Calculated properties

| Formula | Symmetry | Method | Remark | Energy of mixing from Cu2HgSnS4 and Cu2HgGeS4 in the I-42m structure [meV/atom] |
|---|---|---|---|---|
| ordered Cu2HgSn0.5Ge0.5S4 | Amm2 | r2SCAN+D3(BJ) | doubtful: it includes the strain energy of another functional's geometry | 4.682 |